First-principles data

1. Ga<sub>3</sub>Co<sub>2</sub> [I4/mmm, no. 139]: r2SCAN highest Γ-point phonon frequency without LO–TO splitting 289 cm^-1
2. Mn<sub>2</sub>VTi<sub>3</sub>C [Fd-3m, no. 227]: r2SCAN highest Γ-point phonon frequency without LO–TO splitting 570 cm^-1
3. TiNb5Mn9Sn4Ge [I-4]: r2SCAN highest Γ-point phonon frequency without LO–TO splitting 266 cm^-1
4. KSr5Ti4V2N12 [P4mm]: PBEsol highest Γ-point phonon frequency without LO–TO splitting 975 cm^-1